Computed values

With N12-SX, we obtain for ordered AgCl0.5Br0.5(1 0 0) (Fmm2) (slab thickness = 16.8 Å) a calculated lowest direct band-gap energy E_dir of 2.681 eV.

With r²SCAN, we obtain for SiTe (R-3m) (remark: doubtful) a near-Fermi-level density of states (DOS, window half-width ≈ 0.4 eV) of 0.230 states/eV per atom.